monoclinic Ge₂PtS₂Te₂ (space group C2/m, monoclinic), free-standing 2D crystal, 2 layers thick; LDA; conduction band minimum below the vacuum level 5.2 eV
orthorhombic Cu₂HgGeS₂Te₂ (space group Fmm2, orthorhombic), (1 1 0) slab, slab thickness = 11.6 Å; HSE; theoretical VBM–CBM gap 1.4 eV
Ga5P3As2 (space group Imm2); MACE-MPA-0 (machine-learned potential); lowest ω_opt(Γ) (< 0 if imaginary) 70.97 1/cm
hexagonal IrCo₆ (space group P6̄m2, hexagonal), Mn replacing Ir, with 16.7% manganese; GGA-PBEsol (remark: doubtful); cell parameter a 2.523 Å; lattice constant c 27.91 Å; average of the 12 shortest interatomic distances from the doping site 2.522 Å; per-atom volume change ΔV/V_0 -1.416 %
trigonal MnS₂O₆F₂ (space group P3̄, trigonal); LDA; largest local magnetic moment (spin contribution) 4.803 μB
Ca2RhPd3Ge4 (space group P-4m2), neutral Pd vacancy (4-fold site), 40-atom cell; mBEEF; electronic density of states near the Fermi level (within about 0.4 eV) 0.432 states/eV per atom
Pt₃Au₂, (0001)-oriented film, ~12 Å slab cut parallel to {111} of the cubic parent structure, with Pd occupying the outermost Pt sites; vdW-DF3-opt2 (remark: doubtful); work function Φ 5.7 eV
tetragonal Nb₃Au (space group P4/mmm, tetragonal), (1 1 0) slab, slab thickness = 4.8 Å; HISS (remark: doubtful: it includes the strain energy of another functional's geometry); surface energy γ 2.1 J m-2
tetragonal SrB₂C₂ (space group P4/mbm, tetragonal); r²SCAN; cell parameter a 5.391 Å; lattice constant c 4.097 Å; ρ_calc 3.717 g/cc; ⟨d_NN⟩ 1.809 Å; closest atom–atom distance 1.540 Å
monoclinic FePt₃Ga (space group C2/c, monoclinic), (0 1 0) slab, slab thickness = 7.2 Å; HSEsol (remark: doubtful: it includes the strain energy of another functional's geometry); surface energy γ 2.2 J m-2
monoclinic Ta₂Te₂Se (space group C2/m, monoclinic), free-standing 2D crystal, 1-layer slab; SOGGA; work function Φ 4.7 eV
trigonal Pt₃Ni₄Ge₄ (space group P3m1, trigonal), Pd replacing Pt (14-fold site), 1 of 9 replaced; HSE (remark: doubtful: it includes the strain energy of another functional's geometry); ΔE_sub -0.1 eV
monoclinic SiO₂ (space group P2₁/c, monoclinic), Ge replacing Si (site 3 of 4), 1 of 16 replaced; GGA-PBEsol; ΔE_sub 3.7 eV
hexagonal Sc₃RuGa₂Al₃ (space group P6̄2m, hexagonal); vdW-DF; volume 19 Å^3/atom
beta-HgS (space group F4̄3m, cubic); r2SCAN+D3(BJ)-ATM; theoretical energy separation between the highest filled and lowest empty states 0.000 eV
LiSrAs (space group Pnma); r²SCAN; E_f -1.2 eV per atom
cubic TiVWMn (space group F4̄3m, cubic); r2SCAN-L; electronic density of states near the Fermi level (within about 0.4 eV) 1.146 states/eV per atom
beta-MoGe₂, Fe replacing Ge, 1 of 18 replaced; r2SCAN+rVV10; electronic density of states near the Fermi level (within about 0.4 eV) 0.279 states/eV per atom; degree of spin polarisation around E_F 2.75 %; cell spin magnetic moment 4.616 μB; largest local magnetic moment (spin contribution) 3.343 μB
monoclinic ordered W₀.₆Mo₀.₄Ge₀.₄Si₁.₆ (space group C2/m, monoclinic); GGA-PBEsol; electronic density of states near the Fermi level (within about 0.4 eV) 0.150 states/eV per atom
monoclinic Bi₄Sb₂Se₄Te₅ (space group Cm, monoclinic); HSE06+D3; theoretical VBM–CBM gap 0.6 eV
Na3BrI2 (space group Immm), neutral I-on-Br antisite, 30-atom cell, from the pure elements; GGA-PBEsol; E_form 0.5 eV
Ba4Ni (space group Fdd2), neutral O interstitial, 30-atom cell, Ni-rich; HSE (remark: doubtful: it includes the strain energy of another functional's geometry); E_form -4.0 eV
monoclinic Pd₂AuAg₂In₂ (space group C2/m, monoclinic); r²SCAN; electronic density of states near the Fermi level (within about 0.4 eV) 0.302 states/eV per atom
L12 ScAl₃, neutral Sc on the Al site, 32-site supercell; rSCAN; electronic density of states near the Fermi level (within about 0.4 eV) 0.353 states/eV per atom